Calculated properties

Formula  Symmetry  System  Theory  Remark  Result
manganese chromium oxide Mn<sub>4</sub>CrO<sub>8</sub>  C2/m, #12  -  HSE06  not the ground state  density of states within about 0.4 eV of the Fermi level 0.007 states/eV per atom; largest spin moment on one atom 4.359 μB
anticotunnite dicesium sulfide(010) slab  -  film thickness 13.2 Å  HSE06  -  theoretical smallest direct gap 2.250 eV
scandium indium nitride ScInN<sub>2</sub>  Pmc2<sub>1</sub>, #26  (010) surface, film thickness 6.1 Å  HISS  -  electron affinity 3.38 eV
Y<sub>2</sub>Ir<sub>3</sub>PdGa<sub>4</sub> intermetallic  C222, #21  Ru on the Ir site (4-fold site), 1/9 substitution  PBEsol  -  substitution energy 0.62 eV